AgO6TaW (Ima2); HSE06; magnetization M 0.0 μB/atom
Cd2P4PbSi (I-4); r2SCAN; magnetization M 0.0 μB/atom
Ba3HgTl (Cmcm); r2SCAN+rVV10; magnetization M 0.0 μB/atom
CuO8W2Zn (P1); r2SCAN+U; magnetization M 0.0 μB/atom